Within r2SCAN meta-GGA, Li4V2F9 (P-3c1) is found to have a formation energy per atom of -3.2 eV atom⁻¹.
AgAu7 (Fm-3m) was studied in r2SCAN meta-GGA, where its formation energy per atom equals 0.0 eV atom⁻¹.